Calculated properties

Task: estimate the HSE result for intermetallic ScCu4Sn (space group #216).
Answer: heat of formation -0.22 eV/atom